Calculated properties

Within GGA-PBEsol, Ag substituting for Pt in Pt3In2 [P63/mmc] (1 in 24) is found to have a substitution energy E_sub of 0.72 eV. A Ge atom occupying an Al lattice site (11-fold site) in Al₈Fe₅ [I4̄3m, no. 217] (site fraction 1/16) was studied in r²SCAN, where its substitution energy E_sub equals 0.92 eV. An In atom occupying an Au lattice site in AuZr [P4/nmm, no. 129] (site fraction 1/16) was studied in AM05 (remark: doubtful: it includes the strain energy of another functional's geometry), where its substitution energy E_sub equals 0.84 eV. A Li atom occupying a Hg lattice site (site 6 of 7) in Hg₇Se₃Te₄ [Cm, no. 8] (site fraction 1/21) was studied in GGA-PBEsol, where its substitution energy E_sub equals -1.09 eV. An Au atom occupying an In lattice site in corundum-type In₂O₃ [R3̄c, no. 167] (site fraction 1/12) was studied in SCAN (remark: doubtful: it includes the strain energy of another functional's geometry), where its substitution energy E_sub equals 5.53 eV. A Cr atom occupying a Sb lattice site (3-fold site) in AsS₂Sb₂ [C2/m, no. 12] (site fraction 1/12) was studied in HSE06+D3(BJ), where its substitution energy E_sub equals -0.13 eV. An Al atom occupying a Si lattice site in Cu₂FeSe₄Si [Fmm2, no. 42] (site fraction 1/4) was studied in BEEF-vdW (remark: doubtful: it includes the strain energy of another functional's geometry), where its substitution energy E_sub equals -1.07 eV. Within DFT-LDA, a Fe atom occupying a Si lattice site in B20 CoSi [P2₁3, no. 198] (site fraction 1/16) (remark: doubtful: it includes the strain energy of another functional's geometry) is found to have a substitution energy E_sub of 2.13 eV. Within PET-OMAD-S (machine-learned potential), a S atom occupying a Se lattice site in ordered Mg₀.₂₅Cd₀.₇₅Se₀.₂₅Te₀.₇₅ [Amm2, no. 38] (site fraction 1/4) is found to have a substitution energy E_sub of 0.00 eV. A Pb atom occupying a Sb lattice site in MgAgAs-type LuPtSb (site fraction 1/8) was studied in r²SCAN+SOC, where its substitution energy E_sub equals 0.91 eV. Within MACE-MPA-0+D3(BJ) (machine-learned potential), a Se atom occupying a Te lattice site in BiBrCa₄Te₂ [I4/mmm, no. 139] (site fraction 1/10) is found to have a substitution energy E_sub of -0.76 eV. Within HSE, a Co atom occupying a Pd lattice site (site 1 of 4) in Al₉Pd₁₃ [P3̄m1, no. 164] (site fraction 1/26) is found to have a substitution energy E_sub of 0.46 eV.